First-principles data

| Compound | Symmetry | Method | Remark | E_mix (ref. Ba5Ta4O15 and Ba5Nb4O15, both P-3m1) [meV atom⁻¹] |
|---|---|---|---|---|
| Ba5TaNb3O15 | P3m1, trigonal | HSE | doubtful: it includes the strain energy of another functional's geometry | -4.938 |